Calculated properties

According to PBEsol on HSE06 geometries, a C vacancy (V(C)) in 4H-SiC (space group P6_3mc, no. 186) (4H polytype, charge -1, spin 1/2, on the quasi-cubic site of C, about Cs symmetry, nucleus: Si with 3 C at 1.88 to 1.93 Å, with the most spin, mean of 2 alike) (remark: the isotropic part lacks core polarization) has an isotropic ²⁹Si hyperfine parameter A_iso of -251 MHz and an anisotropic HF interaction constant b for ²⁹Si (defined by A∥ = a + 2b) of -24.8 MHz.
According to r2SCAN, a Zn atom (bonded to 4 O; 3.41 Å from the defect) at an O vacancy holding one H (charge +1; as H on metal; the missing O was bonded to 2 In and 2 Zn; nearest metals In at 2.1 Å, Zn at 2.2 Å, In at 2.5 Å, Zn at 2.7 Å and Zn at 2.7 Å) in amorphous In-Zn mixed oxide with a molar In-to-Zn ratio of 1:3 (remark: such values missed their lab check; a learned potential made the glass) has a QCC C_Q for Zn-67 of -32.4 MHz and an asymmetry parameter of the nuclear quadrupole interaction of 0.31.
At the CCSD(T)//ωB97X-D3(BJ) level, the gas-phase dissociative electron attachment e⁻ + VO(OMe) → VO⁻ + OCH3 (remark: not checked against measurements; some of this molecule's thresholds have a large triples correction; spin-contaminated) shows a thermochemical onset at 0 K of 2.90 eV.
According to HSE06, polar orthorhombic (Pca21) Hf0.5Zr0.5O2 with Cr on 6.25% of the cation sites and compensating vacancies on 1.56% of the O sites (stress-free, one quasi-random Hf15Zr15Cr2O63 cell) (remark: not checked against measurements) has a mean optical dielectric constant of 4.56.
At the PBE0-D3(BJ)//ωB97X-D3(BJ) level, the gas-phase ion-pair formation e⁻ + AlMe2Ph → AlMe2⁺ + Ph⁻ + e⁻ (remark: not checked against measurements) shows a thermochemical onset at 0 K of 9.13 eV.
According to B3LYP-D4/C-PCM, the intermediate in the aqueous cleavage of the Si-Si bond of Si(OH)-Si across the dimer of a nine-atom cage cut from Si(100) and capped with H (a cluster model of silicon) by water (3 further explicit waters, in pure water, direct path with no adduct; at this point: with the bond broken and a new group on the center) has a d(Si–Si) for the bond to the leaving group of 4.046 Å.
According to HSE06 on r2SCAN geometries, a Zn atom (with a share of the trapped electrons; neighbours O at 1.99, 2.02 and 2.15 Å; nearest metal Ga at 2.44 Å; 2.67 Å from the defect) at an O vacancy holding one H (charge -1; as H on metal; the missing O was bonded to 2 In and 1 Zn; nearest metals In at 2.0 Å, In at 2.1 Å, Zn at 2.7 Å, Zn at 3.5 Å and In at 3.6 Å) in low-density amorphous structure of InGaZnO4 at 5.53 grams per cubic centimetre (remark: such values missed their lab check; a learned potential made the glass; it may ionize in a larger cell; metals trap two of the electrons, and in HSE06 such forms are almost never as stable as charge +1) has a QCC C_Q for Zn-67 of 38.9 MHz and an asymmetry parameter of the nuclear quadrupole interaction of 0.15.
According to r2SCAN + Boltzmann transport with a constant mean free path, La3Cu4P4O2 (space group I4/mmm, no. 139) (r2SCAN-optimized geometry) (remark: this method missed its lab check; a component's sign depends on the scattering that is assumed; may not be converged; so anisotropic that a polycrystal's value can lie far from the mean) has a normal Hall coefficient at 295 K (low field along a, negative for n-type conduction) of 14.1 ×10⁻¹⁰ m³/C, a normal Hall coefficient at 295 K in a weak magnetic field parallel to c (negative for n-type conduction) of 3.83 ×10⁻¹⁰ m³/C and a directional mean of the ordinary Hall coefficient for ωcτ ≪ 1 at 295 K (RH < 0 for electrons) of 10.7 ×10⁻¹⁰ m³/C.
At the ωB97M(2)//PBE0-D3(BJ) level, the gas-phase reaction Si(NHtBu)4 → Si(NHtBu)3 + NHtBu (remark: not checked against measurements) shows a BDE_298 of 435.7 kJ/mol.
At the LAK on r2SCAN geometries level, a Zn atom (bonded to 4 O; 3.91 Å from the defect) at an O vacancy holding one H (charge -1; as H on metal; the missing O was bonded to 3 In; nearest metals In at 2.1 Å, In at 2.1 Å, In at 2.3 Å, In at 3.5 Å and Zn at 3.5 Å) in amorphous In-Zn mixed oxide with a molar In-to-Zn ratio of 1:5 (remark: such values missed their lab check; a learned potential made the glass; it may ionize in a larger cell; metals trap two of the electrons, and in HSE06 such forms are almost never as stable as charge +1) shows a QCC C_Q for Zn-67 of -18.4 MHz.
According to PBEsol + Landauer transport, the Al-terminated θ-CuAl2(110) / 3 atomic planes of Ta-terminated rock-salt TaN(111) / Al-terminated θ-CuAl2(110) junction (listed from the bottom up, matched at 3:7:3 surface cells, strained by up to 2.1%, each crystal's close-packed rows turned from the last one's by 17° then 17°) (remark: the same calculation in r2SCAN missed its lab check on sharp joins of pure metals; an idealized interface; a layer is distorted or partly rebuilt; may not be converged) has a specific resistance of 2.04 fΩ m², a R̄ of 65.2 % and a Landauer conductance per unit area of 0.3189 ×10¹⁵ S/m².
According to RPBE//rev-vdW-DF2, Th2S3-type Ti2O3 (remark: not checked against measurements) has a heat of formation of -2.63 eV atom⁻¹. As measured, Ti2O3 (R-3c) has a formation enthalpy of -1519.8 kJ/mol (298 K).